Formula, Space group, System, Functional, Remark, Result
Hf₂Pt₃Pd, "P4mm, tetragonal", -, PET-MAD-S 1.6 (machine-learned potential), -, bulk modulus B 168 GPa
RuRh2Pt, I-4m2, "neutral Rh-on-Ru antisite, 32-atom cell", HSE, -, density of states within about 0.4 eV of the Fermi energy 0.910 states/eV per atom
MgIrGe, "P4/nmm, tetragonal", -, r²SCAN+rVV10, -, density of states within about 0.2 eV of the Fermi energy 0.393 states/eV per atom
TaWCr₂, "P4/mmm, tetragonal", -, HSE03, -, density of states within about 0.4 eV of the Fermi energy 0.553 states/eV per atom
ZrNbAlC, "P3̄m1, trigonal", "point defect Sn_Al, 1 in every 8 substituted", HSE12, -, density of states within about 0.4 eV of the Fermi energy 0.262 states/eV per atom
LaYPd4Al2, P-6m2, "neutral Pd vacancy (10-fold site), 32-atom cell", GGA-PBEsol, -, density of states within about 0.4 eV of the Fermi energy 0.568 states/eV per atom
AgGaP₂S₆, "C2, monoclinic", -, TASK, -, hole effective mass m_h* harmonically averaged over directions 0.943 m_e
Fe5PtPdNi3, P4mm, "(110) surface, 5.5 Å film", r²SCAN, doubtful: it includes the strain energy of another functional's geometry, surface formation energy 2.23 J/m²
Ni₃Au₄, "I4/mmm, tetragonal", "point defect Ga_Au (13-fold site), 1 in every 20 substituted", GGA-PBEsol, -, density of states within about 0.4 eV of the Fermi energy 1.133 states/eV per atom; net μ_spin per cell 3.792 μ_B; largest local spin magnetic moment μ_spin 0.441 μ_B
Ba₂AgCuTe₂F₂, "P4̄m2, tetragonal", "point defect V_Ag⁰, 32-atom host supercell, chemical potentials taken from the elemental phases", r²SCAN, -, E_f 0.22 eV
ordered Ga₀.₁₂₅Al₀.₈₇₅As₀.₅Sb₀.₅, "R3m, rhombohedral", "point defect Ga_Sb⁰ (site 1 of 4), 48-atom host supercell, chemical potentials taken from the elemental phases", DFT-LDA, doubtful: it includes the strain energy of another functional's geometry, E_f 1.79 eV
Y3As2PO12, C222, -, vdW-DF3-opt2, doubtful: it includes the strain energy of another functional's geometry, alloy formation enthalpy from the P6222 parent compounds YPO₄ and YAsO₄ 1.769 meV per atom